| Formula | Space group | Functional | Compression modulus [GPa] |
|---|---|---|---|
| SrO6Br2 | C2/c | HSE06 | 28 |